{"compound": "Mn3In2Cl8", "space_group": "C2/m", "method": "r2SCAN+rVV10", "degree of elongation of the equilibrium particle shape": 1.1, "flatness of the Wulff construction": 1.96, "Wulff area fraction of the main facet family [%]": 43, "average surface energy of the equilibrium crystal shape [J m⁻²]": 0.18, "formation energy of a 5 nm nanoparticle [eV per atom]": -1.394, "degree of sphericity of the equilibrium crystal habit": 0.85}
{"compound": "Na2Ca11Mg21Pt2O36(111)", "space_group": "Cm", "method": "r²SCAN", "remark": "perhaps lowered by a distortion", "surface formation energy [J m⁻²]": 1.65}
{"compound": "V7Ir(114)", "space_group": "I4/mmm", "method": "r²SCAN", "workfunction [eV]": 4.76}
{"compound": "Cs2KNa4SbTe2(001)", "space_group": "I4/mmm", "method": "r2SCAN+rVV10", "semilocal ionization energy [eV]": 1.87, "electron affinity (semilocal DFT) [eV]": 0.15}
{"compound": "BaTe2O6", "space_group": "Cmcm", "method": "HSE06", "computed energy band gap [eV]": 3.33}
{"compound": "Ti3Fe3Al2", "space_group": "R-3m", "method": "r²SCAN", "E_form [eV per atom]": -0.27}
{"compound": "BaZnS2", "space_group": "Pnma", "method": "the study of doping limits (r2SCAN, against HSE06's band edges)", "p-type Fermi level limit above Ev [eV]": 0.02, "n-type Fermi-level pinning position below the conduction band edge [eV]": 0.36}
{"compound": "Rb2GdScO4", "space_group": "Pnnm", "method": "r2SCAN+rVV10", "bulk modulus B0 [GPa]": 95}
{"compound": "RbSc4FeIrTe2", "space_group": "P4/mmm", "method": "r²SCAN", "specific surface energy of the easiest face in its most favourable termination [J m⁻²]": 0.24}
{"compound": "CaInAl3Si5O16", "space_group": "P-1", "method": "r2SCAN+rVV10", "E_form [eV per atom]": -3.05}
{"compound": "SmGaN", "space_group": "P4/nmm", "system": "(210) surface", "method": "r²SCAN", "surface formation energy [J m⁻²]": 0.94}
{"compound": "MgZnAl2GeTe3", "space_group": "Pc", "method": "HSE06", "hole Fermi surface complexity factor (HSE06)": 1.7, "smallest eigenvalue of the HSE06 hole effective mass tensor [m0]": 0.17, "largest principal hole effective mass (HSE06) [m0]": 1.67, "minimum same-k energy spacing between the topmost valence band and the next near the valence band maximum in HSE06 [eV]": 0.34, "assured HSE06 complexity factor for holes": 1.7, "assured HSE06 hole DOS effective mass [m0]": 0.58}
{"compound": "Li4(C2)(CN2)", "space_group": "P4/mmm", "method": "HSE06", "computed min. direct gap [eV]": 5.10}
{"compound": "Pa2CuAu3", "space_group": "Fmmm", "method": "GGA-PBEsol", "bulk modulus B0 [GPa]": 154}
{"compound": "LiCu4Cd6Ga5S16", "space_group": "P2", "method": "r²SCAN", "atomic volume [Å^3/atom]": 21.2}
{"compound": "Mg9In2O12", "space_group": "C2/m", "method": "r²SCAN", "atomic volume [Å^3/atom]": 10.2}
{"compound": "(NH4)3NaSn4F12(100)", "space_group": "P1", "method": "r²SCAN", "surface formation energy [J m⁻²]": 0.19}
{"compound": "RbAgF4", "space_group": "I4/mcm", "method": "r2SCAN+rVV10", "magnetic moment per atom [μB per atom]": 0.00}
{"compound": "NaAgAu2Ti2O6", "space_group": "C2/m", "method": "HSE06", "computed min. direct gap [eV]": 2.04, "computed band gap with SOC [eV]": 1.88}
{"compound": "Ni2Ir11HgSn12Bi2", "space_group": "R-3m", "method": "r²SCAN", "magnetic moment per atom [μB per atom]": 0.00}
{"compound": "Tl2HfO3", "space_group": "P21/m", "method": "r²SCAN", "bulk modulus B0 [GPa]": 26}
{"compound": "ordered W0.5Mo0.5O3", "space_group": "P21/c", "method": "G0W0@r2SCAN", "computed Eg (G0W0) [eV]": 3.28}
{"compound": "Lu8Si4O19(O2)", "space_group": "P1", "method": "PBE0", "magnetic moment per atom [μB per atom]": 0.00}
{"compound": "CsSrRu4As4", "space_group": "P4/mmm", "method": "GGA-PBEsol", "E_form [eV per atom]": -0.53}
{"compound": "Ni2IrPt2", "space_group": "P63/mmc", "method": "r²SCAN", "remark": "the magnetic order is undecided", "largest atom-resolved magnetic moment [μB]": 0.93, "μ_0M_s [T]": 0.00, "magnitude of the spin polarization at the Fermi level [%]": 0.00, "E(lowest non-FM order) − E(FM) [meV per magnetic atom]": -19}
{"compound": "Zn3GaN3", "space_group": "R3m", "method": "r²SCAN", "elastic shear modulus [GPa]": 75, "modulus of elasticity [GPa]": 194}
{"compound": "Ba8Pd8O23", "space_group": "P-1", "method": "r2SCAN+U", "elastic shear modulus [GPa]": 35, "modulus of elasticity [GPa]": 91}
{"compound": "TiNi3", "space_group": "R-3m", "method": "r²SCAN", "theoretical density [g cm⁻³]": 8.16, "signed distance to the hull of all other phases (positive above) [meV/atom]": -93, "cohesive energy [eV per atom]": 5.12, "N(EF) [per eV per atom]": 0.24}
{"compound": "InBO3", "space_group": "R3", "method": "r²SCAN", "theoretical density [g cm⁻³]": 5.45, "signed distance to the hull of all other phases (positive above) [meV/atom]": 30, "cohesive energy [eV per atom]": 5.68}
{"compound": "CaAl3", "space_group": "Pm-3m", "method": "r²SCAN", "transport spin polarization (negative if minority spins dominate) [%]": 0.00, "lowest intraband plasma frequency over all polarization directions [eV]": 6.18, "largest principal value of the plasma frequency tensor [eV]": 6.18, "ρλ [10⁻¹⁶ Ω m²]": 13.3, "ρ0λ along the optimal transport axis [10⁻¹⁶ Ω m²]": 13.3, "ρλ along the worst axis [10⁻¹⁶ Ω m²]": 13.3}
{"compound": "kyanite-type Al2GeO5(101)", "space_group": "P-1", "method": "r²SCAN", "surface formation energy [J m⁻²]": 1.47}
{"compound": "Mg3W2O10", "space_group": "P-1", "method": "r2SCAN+U", "atomic volume [Å^3/atom]": 11.3}